With MACE-MPA-0 (machine-learned potential), we obtain for orthorhombic Ir1 Ti1 (Cmmm, no. 65) (biaxial ε_∥ = -1.5%, (001) plane) a lowest zone-center optical phonon frequency (negative if imaginary) of 84.99 cm⁻¹.
Calculations on monoclinic Ga1 Sb1 Se1 Te2 (C2/m, no. 12) with rVV10 yield a lowest zone-center optical phonon frequency (negative if imaginary) of 21.16 cm⁻¹.